Computed values

rhombohedral BVSi2 in R3m / PBE / electronic DOS in a window of about ±0.2 eV centered on the Fermi energy: 0.453 states/eV per atom / ⟨vF⟩: 4.608 10⁵ m/s
VSn2S6 in P-3m1, +2% biaxial strain in the (0001) plane / LDA / electronic DOS in a window of about ±0.2 eV centered on the Fermi energy: 0.387 states/eV per atom / spin polarization near the Fermi level: 80.96 % / maximum local spin moment: 1.506 Bohr magnetons
rhombohedral VNbC2 in R-3m / r2SCAN+rVV10 / electronic DOS in a window of about ±0.2 eV centered on the Fermi energy: 0.411 states/eV per atom / ⟨vF⟩: 5.016 10⁵ m/s
WTiO4 in Imm2, +3.6% biaxial strain in the (001) plane / PBEsol / electronic DOS in a window of about ±0.2 eV centered on the Fermi energy: 0.294 states/eV per atom / average in-plane stress (σxx + σyy)/2 (tensile > 0): 6.877 GPa
trigonal ordered Ge0.5Sn0.5V2C2 in P3m1 / AM05 (remark: doubtful) / electronic DOS in a window of about ±0.2 eV centered on the Fermi energy: 0.473 states/eV per atom
tetragonal FeCo2Cu in P4/mmm / r2SCAN / electronic DOS in a window of about ±0.2 eV centered on the Fermi energy: 0.492 states/eV per atom / ⟨vF⟩: 4.771 10⁵ m/s / spin polarization near the Fermi level: -46.08 % / maximum local spin moment: 2.902 Bohr magnetons
Cr2CN in P-6m2, -4.5% uniaxial strain along [0001] / PBEsol / electronic DOS in a window of about ±0.2 eV centered on the Fermi energy: 0.469 states/eV per atom
TiReSe4 in P-6m2 / PBE+D3(BJ) / electronic DOS in a window of about ±0.2 eV centered on the Fermi energy: 0.678 states/eV per atom / spin polarization near the Fermi level: 23.73 % / maximum local spin moment: 0.263 Bohr magnetons